DFT results

Calculations on monoclinic CsNb3O6 [No. 8] with r²SCAN+rVV10 yield a bulk modulus of 65 GPa.
With r²SCAN+rVV10, we obtain for tetragonal Cu4MgBeSi2Te8 [No. 81] a volume of 26 Å³/atom.
With r²SCAN+rVV10, we obtain for monoclinic Mg8Hg7RuSe8S8 [No. 8] a largest atomic moment of 2.42 μB and a magnetisation of 0.06 T.
Calculations on Sr4La2Co2TiO11 [Immm] with r²SCAN yield a formation energy of -2.9 eV/atom.